[r2SCAN] MgRu2O6 (P42/mnm): maximum atomic magnetic moment μ_max = 1.26 Bohr magnetons, magnetic polarization J = 0.00 T, E(lowest non-FM order) − E(FM) = -224 meV per magnetic atom